Q: What does HSE06 on r2SCAN geometries give for an O atom (bonded to 2 Ga and 1 Zn; 3.90 Å from the defect) at interstitial H (charge -1; as H on metal; nearest metals In at 1.8 Å, Zn at 1.9 Å, Zn at 2.5 Å, Zn at 3.0 Å and Zn at 3.0 Å) in amorphous In-Ga-Zn oxide (In:Ga:Zn = 1:3:6) (remark: such values missed their lab check; a learned potential made the glass; usually not the lowest form at this charge)?
A: The ¹⁷O quadrupole coupling C_Q (eQV_zz/h) is 4.80 MHz.

Q: What does LAK on r2SCAN geometries give for an O atom (bonded to 3 Ga; 3.15 Å from the defect) at an O vacancy (charge +2; the missing O was bonded to 3 Ga; nearest metals Ga at 2.1 Å, Ga at 2.6 Å, Ga at 2.7 Å, Ga at 2.9 Å and Ga at 3.8 Å) in amorphous gallium zinc oxide with an atomic Ga:Zn ratio of 5:1 (remark: such values missed their lab check; a learned potential made the glass; includes a lasting rearrangement of the glass)?
A: The ¹⁷O quadrupole coupling C_Q (eQV_zz/h) is 3.91 MHz.

Task: estimate the LAK on r2SCAN geometries result for an O atom (neighbours Zn at 2.00 Å (which has 3 O), Zn at 2.04 Å (4 O), In at 2.12 Å (5 O), In at 2.17 Å (6 O); 2.07 Å from the defect) at an O vacancy holding one H (charge +1; as H on metal; the missing O was bonded to 3 In and 1 Zn; nearest metals In at 2.0 Å, In at 2.3 Å, Zn at 2.6 Å, In at 2.7 Å and In at 3.6 Å) in amorphous indium zinc oxide with an atomic In:Zn ratio of 1:3 (remark: such values missed their lab check; a learned potential made the glass).
Answer: ¹⁷O quadrupole coupling C_Q (eQV_zz/h) -3.07 MHz and electric field gradient asymmetry parameter 0.75

Q: What does LAK on r2SCAN geometries give for an O atom (bonded to 3 In; 3.42 Å from the defect) at interstitial H (charge +1; as a hydroxyl; nearest metals In at 2.6 Å, In at 2.7 Å, In at 2.8 Å, In at 2.9 Å and In at 3.1 Å) in amorphous indium zinc oxide with an atomic In:Zn ratio of 5:1 (remark: such values missed their lab check; a learned potential made the glass)?
A: The ¹⁷O quadrupole coupling C_Q (eQV_zz/h) is 5.60 MHz.

Q: What does HSE06 on r2SCAN geometries give for an O atom (bonded to 3 In; to 3 In and 1 Zn without the defect; 3.60 Å from the defect) at two interstitial H from a split H2 (charge 0; as one H on metal and a hydroxyl; the metals nearest to either H are Zn at 1.6 Å, Zn at 2.4 Å, In at 2.5 Å, Zn at 2.6 Å and In at 2.7 Å) in amorphous In-Zn oxide (In:Zn = 2:1) (remark: such values missed their lab check; a learned potential made the glass; the sign means little, as η is near 1)?
A: The ¹⁷O quadrupole coupling C_Q (eQV_zz/h) is -3.88 MHz.

Task: estimate the LAK on r2SCAN geometries result for an O atom (bonded to 3 In and 1 Ga; 3.62 Å from the defect) at an O vacancy (charge 0; the missing O was bonded to 1 In, 2 Ga and 1 Zn; nearest metals Ga at 1.5 Å, Zn at 1.8 Å, In at 2.3 Å, Ga at 2.8 Å and Zn at 3.1 Å) in amorphous In-Ga-Zn oxide (In:Ga:Zn = 1:4:1) (remark: such values missed their lab check; a learned potential made the glass).
Answer: ¹⁷O quadrupole coupling C_Q (eQV_zz/h) 3.16 MHz

Q: What does LAK on r2SCAN geometries give for an O atom (bonded to 1 In and 2 Ga at 1.82 to 2.20 Å) in amorphous In-Ga-Zn-O (In:Ga:Zn = 4:1:1) (defect-free, melt-quenched sample 6) (remark: such values missed their lab check; a learned potential made the glass)?
A: The ¹⁷O quadrupole coupling C_Q (eQV_zz/h) is 5.54 MHz.

Task: estimate the LAK on r2SCAN geometries result for an O atom (bonded to 3 Ga; 3.79 Å from the defect) at interstitial H (charge -1; as H on metal; nearest metals Ga at 1.5 Å, Ga at 2.7 Å, Ga at 2.9 Å, In at 3.2 Å and Ga at 3.3 Å) in amorphous In-Ga oxide (In:Ga = 1:5) (remark: such values missed their lab check; a learned potential made the glass; usually not the lowest form at this charge; includes a lasting rearrangement of the glass).
Answer: ¹⁷O quadrupole coupling C_Q (eQV_zz/h) 6.76 MHz

Task: estimate the LAK on r2SCAN geometries result for an O atom (bonded to 2 In, 1 Ga and 1 Zn; 3.29 Å from the defect) at an O vacancy (charge 0; the missing O was bonded to 2 In, 1 Ga and 1 Zn; nearest metals Ga at 2.2 Å, Zn at 2.2 Å, In at 2.3 Å, In at 2.6 Å and In at 3.0 Å) in amorphous In-Ga-Zn-O (In:Ga:Zn = 2:1:1) (remark: such values missed their lab check; a learned potential made the glass; includes a lasting rearrangement of the glass).
Answer: ¹⁷O quadrupole coupling C_Q (eQV_zz/h) -2.09 MHz

Task: estimate the r2SCAN result for an O atom (bonded to 4 Zn; 3.71 Å from the defect) at interstitial H (charge +1; as a hydroxyl; nearest metals Zn at 2.3 Å, Zn at 2.3 Å, Zn at 2.5 Å, Zn at 2.6 Å and Zn at 2.6 Å) in amorphous gallium zinc oxide with an atomic Ga:Zn ratio of 1:5 (remark: such values missed their lab check; a learned potential made the glass; the sign means little, as η is near 1).
Answer: ¹⁷O quadrupole coupling C_Q (eQV_zz/h) -1.56 MHz and electric field gradient asymmetry parameter 0.94

Task: estimate the HSE06 on r2SCAN geometries result for an O atom (bonded to 3 Ga; 3.71 Å from the defect) at an O vacancy holding one H (charge +1; as H on metal; the missing O was bonded to 3 Ga; nearest metals Ga at 1.6 Å, Ga at 2.7 Å, Ga at 3.2 Å, Ga at 3.4 Å and Zn at 3.4 Å) in amorphous gallium zinc oxide with an atomic Ga:Zn ratio of 2:1 (remark: such values missed their lab check; a learned potential made the glass).
Answer: ¹⁷O quadrupole coupling C_Q (eQV_zz/h) 6.06 MHz

Task: estimate the LAK on r2SCAN geometries result for an O atom (bonded to 1 In and 3 Zn at 1.97 to 2.15 Å) in amorphous indium zinc oxide with an atomic In:Zn ratio of 1:5 (defect-free, melt-quenched sample 5) (remark: such values missed their lab check; a learned potential made the glass).
Answer: ¹⁷O quadrupole coupling C_Q (eQV_zz/h) -2.06 MHz

Task: estimate the LAK on r2SCAN geometries result for an O atom (bonded to 4 In at 2.09 to 2.25 Å) (the higher in coupling of 2 such) in amorphous In-Ga oxide (In:Ga = 3:1) (defect-free, quenched sample 8) (remark: such values missed their lab check; a learned potential made the glass).
Answer: ¹⁷O quadrupole coupling C_Q (eQV_zz/h) -1.55 MHz

Q: What does r2SCAN give for an O atom (bonded to 1 Ga and 3 Zn; 3.89 Å from the defect) at an O vacancy (charge 0; the missing O was bonded to 2 Ga and 1 Zn; nearest metals Zn at 1.5 Å, Ga at 1.9 Å, Ga at 2.4 Å, Zn at 3.2 Å and Zn at 3.4 Å) in amorphous gallium zinc oxide with an atomic Ga:Zn ratio of 1:2 (remark: such values missed their lab check; a learned potential made the glass; the sign means little, as η is near 1)?
A: The ¹⁷O quadrupole coupling C_Q (eQV_zz/h) is -1.98 MHz and the electric field gradient asymmetry parameter is 0.91.

Task: estimate the r2SCAN result for an O atom (bonded to 1 In and 2 Ga; 2.73 Å from the defect) at an O vacancy (charge 0; the missing O was bonded to 3 In and 1 Ga; nearest metals In at 1.7 Å, In at 2.3 Å, Ga at 2.5 Å, Ga at 2.8 Å and In at 2.8 Å) in amorphous In-Ga-Zn-O (In:Ga:Zn = 2:3:1) (remark: such values missed their lab check; a learned potential made the glass).
Answer: ¹⁷O quadrupole coupling C_Q (eQV_zz/h) 5.39 MHz and electric field gradient asymmetry parameter 0.39

Q: What does HSE06 on r2SCAN geometries give for an O atom (bonded to 2 Ga and 1 Zn; 2.03 Å from the defect) at an O vacancy with one H 3.1 Å away (charge -1; as H on metal; the missing O was bonded to 2 Ga and 1 Zn; the metals nearest to the vacant site are In at 1.8 Å, Zn at 2.1 Å, Ga at 2.7 Å, In at 3.0 Å and Ga at 3.1 Å) in amorphous In-Ga-Zn oxide (In:Ga:Zn = 1:1:2) (remark: such values missed their lab check; a learned potential made the glass; it may ionize in a larger cell; metals trap two of the electrons, and in HSE06 such forms are almost never as stable as charge +1)?
A: The ¹⁷O quadrupole coupling C_Q (eQV_zz/h) is 4.17 MHz.

Q: What does r2SCAN with semicore states give for an O atom (bonded to 1 In and 2 Ga at 1.82 to 2.15 Å) in amorphous In-Ga oxide (In:Ga = 1:1) (defect-free, quenched sample 5) (remark: such values missed their lab check; a learned potential made the glass)?
A: The ¹⁷O quadrupole coupling C_Q (eQV_zz/h) is 5.16 MHz.

Q: What does LAK on r2SCAN geometries give for an O atom (bonded to 3 In and 1 Ga; 3.76 Å from the defect) at an O vacancy holding two H (charge 0; as two H on metals; the missing O was bonded to 4 In; nearest metals In at 2.1 Å, In at 2.2 Å, In at 2.4 Å, In at 2.6 Å and In at 3.8 Å) in amorphous In-Ga-Zn-O (In:Ga:Zn = 3:1:1) (remark: such values missed their lab check; a learned potential made the glass; the structure isn't a minimum in HSE06)?
A: The ¹⁷O quadrupole coupling C_Q (eQV_zz/h) is -1.41 MHz.

Task: estimate the HSE06 on r2SCAN geometries result for an O atom (neighbours Ga at 1.85 Å (which has 4 O), Zn at 2.06 Å (4 O), Zn at 2.13 Å (4 O), In at 2.17 Å (6 O); 2.68 Å from the defect) at an O vacancy with one H 2.2 Å away (charge -1; as H on metal; the missing O was bonded to 1 Ga and 2 Zn; the metals nearest to the vacant site are In at 1.6 Å, In at 1.8 Å, Ga at 2.5 Å, Zn at 2.6 Å and Zn at 3.2 Å) in amorphous In-Ga-Zn-O (In:Ga:Zn = 2:1:3) (remark: such values missed their lab check; a learned potential made the glass; the structure isn't a minimum in HSE06; metals trap two of the electrons, and in HSE06 such forms are almost never as stable as charge +1; includes a lasting rearrangement of the glass).
Answer: ¹⁷O quadrupole coupling C_Q (eQV_zz/h) 2.67 MHz and electric field gradient asymmetry parameter 0.78

Q: What does LAK on r2SCAN geometries give for an O atom (bonded to 4 In at 2.12 to 2.20 Å) in amorphous In-Ga-Zn-O (In:Ga:Zn = 10:1:1) (defect-free, melt-quenched sample 7) (remark: such values missed their lab check; a learned potential made the glass; the sign means little, as η is near 1)?
A: The ¹⁷O quadrupole coupling C_Q (eQV_zz/h) is -1.58 MHz.

Q: What does LAK on r2SCAN geometries give for an O atom (bonded to 3 In at 2.07 to 2.13 Å) in amorphous In-Ga oxide (In:Ga = 2:1) (defect-free, quenched sample 7) (remark: such values missed their lab check; a learned potential made the glass)?
A: The ¹⁷O quadrupole coupling C_Q (eQV_zz/h) is 4.10 MHz.

Q: What does LAK on r2SCAN geometries give for an O atom (bonded to 3 Ga; 2.91 Å from the defect) at an O vacancy (charge +2; the missing O was bonded to 3 Ga; nearest metals Ga at 1.9 Å, Ga at 2.2 Å, Ga at 2.6 Å, In at 2.8 Å and Ga at 3.1 Å) in amorphous In-Ga oxide (In:Ga = 1:2) (remark: such values missed their lab check; a learned potential made the glass; includes a lasting rearrangement of the glass)?
A: The ¹⁷O quadrupole coupling C_Q (eQV_zz/h) is 4.78 MHz.

Task: estimate the r2SCAN result for an O atom (bonded to 1 In, 1 Ga and 1 Zn; 1.85 Å from the defect) at interstitial H (charge +1; as a hydroxyl; nearest metals Ga at 2.6 Å, In at 2.7 Å, In at 2.8 Å, In at 2.9 Å and Zn at 3.3 Å) in amorphous In-Ga-Zn-O (In:Ga:Zn = 5:1:6) (remark: such values missed their lab check; a learned potential made the glass).
Answer: ¹⁷O quadrupole coupling C_Q (eQV_zz/h) 3.31 MHz and electric field gradient asymmetry parameter 0.67

Q: What does r2SCAN give for an O atom (bonded to 3 In and 1 Zn; 3.99 Å from the defect) at interstitial H (charge -1; as H on metal; nearest metals In at 1.9 Å, In at 2.0 Å, In at 2.6 Å, In at 3.2 Å and In at 3.5 Å) in amorphous In-Zn oxide (In:Zn = 1:1) (remark: such values missed their lab check; a learned potential made the glass; usually not the lowest form at this charge)?
A: The ¹⁷O quadrupole coupling C_Q (eQV_zz/h) is -2.45 MHz and the electric field gradient asymmetry parameter is 0.21.

Q: What does LAK on r2SCAN geometries give for an O atom (bonded to 2 In and 2 Zn; 2.68 Å from the defect) at interstitial H (charge -1; as a hydroxyl; nearest metals In at 2.5 Å, In at 2.5 Å, Zn at 2.5 Å, In at 2.6 Å and In at 2.7 Å) in amorphous In-Ga-Zn-O (In:Ga:Zn = 5:1:3) (remark: such values missed their lab check; a learned potential made the glass; it may ionize in a larger cell; metals trap two of the electrons, and in HSE06 such forms are almost never as stable as charge +1; includes a lasting rearrangement of the glass)?
A: The ¹⁷O quadrupole coupling C_Q (eQV_zz/h) is -1.84 MHz.

Q: What does LAK on r2SCAN geometries give for an O atom (bonded to 1 In, 1 Ga and 1 Zn; 2.98 Å from the defect) at interstitial H (charge +1; as a hydroxyl; nearest metals Zn at 2.6 Å, In at 2.6 Å, In at 2.7 Å, Zn at 2.9 Å and Ga at 3.2 Å) in a-InGaZnO₄ (cooling rate 270 K/ps) (remark: such values missed their lab check; a learned potential made the glass; includes a lasting rearrangement of the glass)?
A: The ¹⁷O quadrupole coupling C_Q (eQV_zz/h) is 3.13 MHz.

Q: What does HSE06 on r2SCAN geometries give for an O atom (bonded to 3 Ga; 3.54 Å from the defect) at an O vacancy with one H 3.0 Å away (charge -1; as H on metal; the missing O was bonded to 3 Ga; the metals nearest to the vacant site are Ga at 1.5 Å, Ga at 1.8 Å, Ga at 2.3 Å, Ga at 3.2 Å and Ga at 3.5 Å) in amorphous form of Ga₂O₃ (remark: such values missed their lab check; a learned potential made the glass; metals trap two of the electrons)?
A: The ¹⁷O quadrupole coupling C_Q (eQV_zz/h) is 5.71 MHz.

Q: What does r2SCAN give for an O atom (bonded to 1 In, 1 Ga and 1 Zn; 3.74 Å from the defect) at interstitial H (charge +1; as a hydroxyl; nearest metals Ga at 2.4 Å, Zn at 2.6 Å, Ga at 2.7 Å, Ga at 3.3 Å and In at 3.4 Å) in amorphous In-Ga-Zn oxide (In:Ga:Zn = 1:2:1) (remark: such values missed their lab check; a learned potential made the glass)?
A: The ¹⁷O quadrupole coupling C_Q (eQV_zz/h) is 4.74 MHz and the electric field gradient asymmetry parameter is 0.17.

Q: What does LAK on r2SCAN geometries give for an O atom (bonded to 2 In, 1 Ga and 1 Zn at 1.97 to 2.19 Å) in amorphous In-Ga-Zn-O (In:Ga:Zn = 3:2:1) (defect-free, melt-quenched sample 6) (remark: such values missed their lab check; a learned potential made the glass)?
A: The ¹⁷O quadrupole coupling C_Q (eQV_zz/h) is 1.74 MHz.